Simulation summary

Sc2Zr2Tl4C3 in R-3m, (0001) surface | r2SCAN meta-GGA | work function φ: 3.3 eV
(221)-oriented orthorhombic Co2NiGe3 surface in Cmmm | r2SCAN meta-GGA | work function φ: 4.8 eV